Simulation summary

Q: What does r²SCAN give for the (10-10) face of hexagonal Sr2Ag3In6 [P-62m, No. 189] (d_slab = 21.9 Å) (remark: doubtful)?
A: The DOS within ~0.2 eV of E_F is 0.355 states/eV per atom.

Task: estimate the GAM result for trigonal CoAgAl2 [P-3m1, No. 164].
Answer: DOS within ~0.2 eV of E_F 0.435 states/eV per atom, spin polarisation in the vicinity of the Fermi level -21.84 % and largest single-site spin moment (m_max) 1.079 μB